Simulation summary

| Crystal | Symmetry | System | Method | Result |
|---|---|---|---|---|
| PbZn₂AuBa | I4mm | in the unit cell of BaAuZn₂Ge | PBEsol | stiffness matrix element C33 134.1 GPa; stiffness matrix element C44 21.59 GPa; Poisson's ratio νH in the Hill approximation 0.389; polycrystalline longitudinal elastic wave velocity vl 3.627 km s⁻¹; polycrystalline transverse sound velocity 1.546 km s⁻¹; ΘD (elastic) 187.7 K |
| SnMgLi₂Te₄ | I-4 | - | WC | stiffness matrix element C33 35.08 GPa; stiffness matrix element C44 12.70 GPa; Poisson's ratio νH in the Hill approximation 0.348; polycrystalline longitudinal elastic wave velocity vl 2.961 km s⁻¹; polycrystalline transverse sound velocity 1.429 km s⁻¹; ΘD (elastic) 149.4 K |
| ordered Cd₀.₅Zn₀.₅S₀.₂₅Te₀.₇₅ | R3m | - | r²SCAN | stiffness matrix element C33 90.94 GPa; stiffness matrix element C44 16.40 GPa; Poisson's ratio νH in the Hill approximation 0.338; polycrystalline longitudinal elastic wave velocity vl 3.567 km s⁻¹; polycrystalline transverse sound velocity 1.766 km s⁻¹; ΘD (elastic) 191.1 K |
| Al₂AgSe₄ | P-42m | in the unit cell of AgAl₂Te₄ | PBEsol | stiffness matrix element C33 22.73 GPa; stiffness matrix element C44 14.86 GPa; Poisson's ratio νH in the Hill approximation 0.147; polycrystalline longitudinal elastic wave velocity vl 2.808 km s⁻¹; polycrystalline transverse sound velocity 1.807 km s⁻¹; ΘD (elastic) 189.0 K |
| Sn₄Pd₃Co | P-3m1 | in the unit cell of CoCu₃Sn₄ | PBEsol | stiffness matrix element C33 348.0 GPa; stiffness matrix element C44 83.09 GPa; Poisson's ratio νH in the Hill approximation 0.370; polycrystalline longitudinal elastic wave velocity vl 4.910 km s⁻¹; polycrystalline transverse sound velocity 2.227 km s⁻¹; ΘD (elastic) 286.7 K |
| Bi₂AuCuSr₄ | P4/mmm | - | r²SCAN | stiffness matrix element C33 77.58 GPa; stiffness matrix element C44 16.71 GPa; Poisson's ratio νH in the Hill approximation 0.255; polycrystalline longitudinal elastic wave velocity vl 3.111 km s⁻¹; polycrystalline transverse sound velocity 1.785 km s⁻¹; ΘD (elastic) 187.0 K |
| Ti4CdSiC2 | P-6m2 | - | HSE06 | stiffness matrix element C33 285.9 GPa; stiffness matrix element C44 86.71 GPa; Poisson's ratio νH in the Hill approximation 0.213; polycrystalline longitudinal elastic wave velocity vl 7.362 km s⁻¹; polycrystalline transverse sound velocity 4.447 km s⁻¹; ΘD (elastic) 611.1 K |
| BiZrLu | P4/nmm | - | PBEsol | stiffness matrix element C33 155.7 GPa; stiffness matrix element C44 28.55 GPa; Poisson's ratio νH in the Hill approximation 0.335 |
| PtHf₂S₆ | R-3 | - | rev-vdW-DF2 | stiffness matrix element C33 34.65 GPa; stiffness matrix element C44 10.13 GPa; Poisson's ratio νH in the Hill approximation 0.274; hole conductivity effective mass (directional harmonic mean) 0.538 mₑ |
| Sc₂AsBi | P4/mmm | - | r²SCAN | stiffness matrix element C33 169.7 GPa; stiffness matrix element C44 34.80 GPa; Poisson's ratio νH in the Hill approximation 0.245; polycrystalline longitudinal elastic wave velocity vl 4.607 km s⁻¹; polycrystalline transverse sound velocity 2.678 km s⁻¹; ΘD (elastic) 306.8 K |
| Pd₅CoSi₃ | I-4m2 | - | PBEsol | stiffness matrix element C33 296.4 GPa; stiffness matrix element C44 51.63 GPa; Poisson's ratio νH in the Hill approximation 0.353; polycrystalline longitudinal elastic wave velocity vl 5.577 km s⁻¹; polycrystalline transverse sound velocity 2.660 km s⁻¹; ΘD (elastic) 365.5 K |
| Ti2TaNbCu2Al10 | I4/mmm | - | HSE06 | stiffness matrix element C33 219.7 GPa; stiffness matrix element C44 73.12 GPa; Poisson's ratio νH in the Hill approximation 0.242; polycrystalline longitudinal elastic wave velocity vl 6.576 km s⁻¹; polycrystalline transverse sound velocity 3.835 km s⁻¹; ΘD (elastic) 507.1 K |